Computed values

r2SCAN meta-GGA gives monoclinic potassium bismuth vanadium oxide K₃Bi₂V₃O₁₂ [No. 15] a bulk modulus of 42 GPa.
the study of a defect (r2SCAN, against HSE06's band edges) gives a hydrogen interstitial defect in tetragonal mercury zinc telluride HgZn₃Te₄ [No. 121] a defect's formation energy in mid-gap, under the growth that favours it of 1.82 eV.
r2SCAN meta-GGA predicts that Ra3SiO5 [I4/mcm] has a density of 8.01 g/cm³, an energy above competing phases of -3 meV/atom and a cohesive energy of 5.61 eV/atom.
r2SCAN meta-GGA predicts that hexagonal zinc tantalum sulfide ZnTa₄S₈ [No. 194] has a formation energy of -1.19 eV/atom.
r2SCAN meta-GGA gives monoclinic lithium silver telluride LiAg₃Te₂(100) [No. 14] a surface energy of 0.28 J/m2.
r2SCAN meta-GGA predicts that orthorhombic La₃Ni intermetallic [No. 63] has a calculated band gap of 0.00 eV.
DD-r2SCANH with spin-orbit coupling gives triclinic Li₃Cu(C₆H₄O₃N)₄·4H₂O [No. 1] a calculated band gap of 4.25 eV.
r2SCAN meta-GGA gives monoclinic copper tantalum oxide CuTaO₃(001) [No. 12] (on: cation) an adsorption energy of H2O on a metal or metalloid ion of -1.32 eV, an adsorption energy of NH3 on a metal or metalloid ion of -1.71 eV and an adsorption energy of H2O on a metal or metalloid ion less that of NH3 of 0.39 eV.